Formula  Symmetry  Functional  Theoretical minimum direct band gap [eV]
rhombohedral KLaSe2  R-3m, no. 166  r2SCAN+rVV10  2.92